Formula & Space group & System & Method & Remark & Result \\
\hline
orthorhombic RbGd₂CuSe₄ & Cmcm & (100) slab, RbGd₂CuSe₄ termination above RbGd₂CuSe₄ & r2SCAN+rVV10 & - & shift of the outer Rb atoms toward the vacuum, relative to the slab midplane 0.24 Å; shift of the outer Gd atoms toward the vacuum, relative to the slab midplane -0.31 Å; shift of the outer Cu atoms toward the vacuum, relative to the slab midplane -0.44 Å \\
orthorhombic BaSn₂O₃ & Pca2₁ & - & r2SCAN+rVV10 & - & volume 19.6 Å³/atom \\
AlN & - & iron interstitial migration, wurtzite, neutral, unpaired electrons: 2 & r2SCAN meta-GGA & 2 of the search's elastic bands or relaxations gave no result, which could hide a lower path; this method missed its lab check & energy barrier for diffusion within the (0 0 1) plane 1.08 eV \\
CsDyZnSe3 & Cmcm & (010) surface, ending in Cs over 2 Se & r2SCAN+rVV10 & - & shift of the outer Cs atoms toward the vacuum, relative to the slab midplane -0.41 Å \\